Calculated properties

TaAu2 in Immm; rSCAN (remark: doubtful: it includes the strain energy of another functional's geometry); heat of formation: -0.05 eV per atom
NiAu6Ta in P4/mmm; PET-OMat-S (machine-learned potential); heat of formation: 0.13 eV per atom
Au4In3Sn2Sb in P3m1; DFT-LDA (remark: doubtful: it includes the strain energy of another functional's geometry); heat of formation: -0.20 eV per atom
HgSrBa2O4 in P2/m; GGA-PBEsol; heat of formation: -2.10 eV per atom
HfBa2S4 in Pbam; r²SCAN; heat of formation: -2.18 eV per atom
W2Nb2CN2 in Imm2; SevenNet-0 (machine-learned potential); heat of formation: -0.49 eV per atom
ordered Mg0.5Hg0.25Cd0.25Te in P3m1; SCAN; heat of formation: -0.66 eV per atom
CoRh in Pnma; PET-OMat-S (machine-learned potential); heat of formation: 0.04 eV per atom